Calculated properties

gas-phase dissociation Sn(iPr) → Sn + iPr | PBE0-D3(BJ)//ωB97X-D3(BJ) (remark: not checked against measurements; an atom's spin-orbit lowering may be too small) | bond strength (BDE, 0 K) 1.79 eV
rhombohedral MoAl5 [R-3c], averaged over orientations, single crystal with fully diffuse surfaces | r²SCAN + spin-orbit coupling + a Boltzmann size-effect model (remark: not checked against measurements; its bulk resistivity comes from a calculation that missed its lab check) | 295 K resistivity of a square nanowire, 5 nm × 5 nm cross-section 63.4 uOhm cm | 295 K resistivity of a square nanowire, 10 nm × 10 nm cross-section 41.7 uOhm cm | 295 K resistivity of a square nanowire, 20 nm × 20 nm cross-section 30.5 uOhm cm | 295 K resistivity of a square nanowire, 50 nm × 50 nm cross-section 24.0 uOhm cm
Na substituting for Cu in amorphous Cu50Ta50, mean over sites | RPBE on r²SCAN geometries (remark: not checked against measurements; a learned potential made the glass; only 2 sites gave a value; sites were chosen for an easy hop of the host's atom) | defect-pair binding energy with a neighbouring V_Cu (positive: attractive, negative: repulsive) 0.43 eV
otherwise H-covered Si(001)-2×1, band of the wag of SiH2 bonded to two Si (mixed with the bend of SiH bonded to Cl and two Si; one mode per cell) at the reacting site before the step Cl* + H* → HCl(g) (with both atoms from the first of two neighbouring top atoms that aren't dimerised (SiH-Cl and SiH-H); each site atom also has an outer H), 2.4 nm² cell | r²SCAN+rVV10 | share of the assigned vibration in the band 64 %
low-density a-InGaZnO4 (5.53 g/cm³) with interstitial H, 168-atom sample no. 2 | DFT-r2SCAN (remark: a learned potential made the glass; not checked against measurements) | site-averaged energy over all O sites above the lowest-energy form found, q = +1 0.93 eV | σ(E) across all O sites at charge +1 0.35 eV
N vacancy near the interface of Si3N4 on the polar faces of GaN, 5.3 Å into the amorphous Si3N4 from interface 2, the N face, (000-1), of GaN against Si3N4, at a site bonded to 3 Si | DFT-HSE06 (remark: one site in one model) | total spin magnetic moment (q = -1) 0.00 μ_B | shortest distance between Si atoms on opposite sides of the vacancy, charge state -1 2.28 Å
the gas-phase reaction AlH2Et → AlHEt + H | ωB97M-V//PBE0-D3(BJ) (remark: not checked against measurements) | bond dissociation enthalpy (BDE) at 298 K 360.0 kJ mol⁻¹ | reaction free energy at 298 K and 1 bar 326 kJ mol⁻¹ | reaction free energy at 500 K and 1 bar 302 kJ mol⁻¹ | reaction free energy at 700 K and 1 bar 278 kJ mol⁻¹
reaction cyclo[C(C(C)2)CHCHC(CH2)CHCH]* → cyclo[C(CC)CHCHC(CH2)CHCH]* + C* on Ru(0001) | rev-vdW-DF2 (remark: not checked against measurements) | energy change of the surface reaction, each species adsorbed on its own 0.01 eV
surface formed by adsorbing HBr on bare AlN(10-10) at an areal density of 3.2 nm⁻², 0.93 nm² cell | r²SCAN+rVV10 | mean atoms-in-molecules (AIM) charge by Bader partitioning for added Br with Al coordination number 1 -0.81 e | ⟨d(Br–Al)⟩ for added Br bonded to 1 Al 2.318 Å
Si2Cl6/(2×1)-O/Mo(110) with half a monolayer of threefold-site O, coverage 0.89 per nm², intact | vdW-DF2 (remark: not checked against measurements; at best metastable, as a reacted form is lower in r2SCAN+rVV10) | energy of adsorption, negative when adsorption is favorable -0.60 eV
Pt_Si in TaSi2(10-12) (Si-terminated, top-plane site) | RPBE on rescaled rev-vdW-DF2 geometries (remark: the same calculation in rev-vdW-DF2 missed its lab check on pure metals) | substitutional formation energy E_form (Pt supplied by solid platinum, Si removed to solid silicon) 0.57 eV | seg. energy (ref. like site at depth 4.2 Å, negative favors this site) -0.29 eV
gaseous MoOBr3⁻, triplet, anion of: tribromooxomolybdenum | ωB97X-D3(BJ) | q_Hirshfeld(Mo) 0.48 e | q_Hirshfeld(O) -0.39 e | Hirshfeld partial charge on each bromine atom -0.36 e | Hirshfeld ρs(Mo) 1.65 | Hirshfeld ρs(O) 0.00 | Hirshfeld spin population per Br atom 0.12
step in which adsorbed CH3C(N)NC(CH2)CH2O and adsorbed O react to give adsorbed CH3C(N)NC(CH2)CHO and adsorbed OH on Cu(111) | optB88-vdW//rev-vdW-DF2 (remark: not checked against measurements) | energy change of the surface reaction, each species adsorbed on its own -0.10 eV
bare TiN(100), Cl atom (bonded to Ti of the surface) of reacted SiHCl3 (split into Cl2HSi (on Ti) and Cl (on Ti)), coverage 0.86 per nm² | RPBE ΔSCF on r²SCAN+rVV10 geometries (remark: its lab check passed, but had no case like this; other products may be lower) | Cl 2p3/2 binding energy (referenced to the Fermi level, calibrated to one measured line) 198.00 eV
RhTe2 [Pa-3], r2SCAN structure | DFT-HSE06 | ρ₀λ product (constant mean free path approximation) 15.3 ×10⁻¹⁶ Ω m²
O at an interstitial site in amorphous Ga-Zn oxide (Ga:Zn = 2:1 at. ratio), at a site where it rests at charge 0 as a peroxide ion, with O bonded to Ga at 1.89 Å, Zn at 2.10 Å, and O bonded to Ga at 1.95 Å, Zn at 2.16 Å, Zn at 2.22 Å, Fermi level at the conduction band minimum, against ½O2 | HSE06 (relaxed in HSE06) (remark: a learned potential made the glass; not checked against measurements, and a related check on crystals missed; one site in one model; includes a lasting rearrangement of the glass) | formation energy at charge 0 1.02 eV | formation energy at charge -2 -2.42 eV
amorphous In-Ga-Zn-O (In:Ga:Zn = 3:1:1), O atom (bonded to 4 In; 3.59 Å from the defect) at an O vacancy (charge +2; the missing O was bonded to 2 In and 2 Zn; nearest metals In at 2.2 Å, In at 2.3 Å, Zn at 2.4 Å, Zn at 2.8 Å and Zn at 3.0 Å) | HSE06 on r²SCAN geometries (remark: such values missed their lab check; a learned potential made the glass) | C_Q(¹⁷O) 1.64 MHz
orthorhombic IrLuGe [Pnma], r2SCAN structure, axes b < a < c | r²SCAN + spin-orbit coupling | Sharvin conductance per unit area through the (111) plane 0.211 ×10¹⁵ S/m²
rutile TiO2 [P42/mnm], vacant oxygen site (Va_{O}), charge +1, spin 1/2, about Cs symmetry, nucleus: O with 3 Ti at 1.87 to 2.05 Å, 2.05 Å from the atom with the most spin | r²SCAN on HSE06 geometries (remark: the defect's images may have set the spin's place; its structure isn't quite that of the measured centre; in a test radical the isotropic part was over 25% off the all-electron value) | Fermi contact hyperfine coupling a_iso of ¹⁷O 3.11 MHz | anisotropic part b of the ¹⁷O hyperfine interaction (A∥ = a_iso + 2b) -1.21 MHz
amorphous In-Ga-Zn-O (In:Ga:Zn = 1:3:2), O atom (bonded to 2 Ga and 1 Zn; 3.73 Å from the defect) at an O vacancy holding one H (charge -1; as H on metal; the missing O was bonded to 1 Ga and 3 Zn; nearest metals Ga at 1.6 Å, Zn at 1.6 Å, Ga at 2.0 Å, Ga at 3.2 Å and Ga at 3.3 Å) | DFT-r2SCAN (remark: such values missed their lab check; a learned potential made the glass; it may ionize in a larger cell; metals trap two of the electrons, and in HSE06 such forms are almost never as stable as charge +1) | C_Q(¹⁷O) 5.14 MHz | asymmetry parameter η of the electric field gradient tensor 0.33
gas-phase dissociation SnH(OMe)2⁻ → SnH(OMe) + OCH3⁻ | ωB97M-V//ωB97X-D3(BJ) (remark: not checked against measurements) | energy of dissociation at 0 K 2.83 eV
pristine iridium (111) substrate, Br atom (bonded to H, and to Ir of the surface) of intact adsorbed HBr, coverage 0.98 per nm² | PBEsol ΔSCF on r²SCAN+rVV10 geometries (remark: at best metastable, as a reacted form is lower) | Br 3d5/2 binding energy (referenced to the Fermi level, calibrated to one measured line) 70.38 eV
reactant adduct of the vapor-phase abstraction step ScBr3 + SiH3 → ScBr2 + SiH3Br, doublet | PBE0-D3(BJ)//ωB97X-D3(BJ) (remark: not checked against measurements) | 298 K enthalpy referenced to the isolated reactants -57.9 kJ mol⁻¹
Lu-doped tetragonal (P42/nmc) Hf0.5Zr0.5O2 with Lu on 6.25% of cation sites and compensating vacancies on 1.56% of O sites, clamped to the polar phase's (111) plane at 0% biaxial strain, in its own lowest orientation, one quasi-random Hf15Zr15Lu2O63 cell | DFT-PBEsol (remark: not checked against measurements) | shortest pseudocubic lattice parameter 5.065 Å | intermediate-length cell edge in the pseudocubic setting 5.075 Å | max(apc, bpc, cpc) 5.166 Å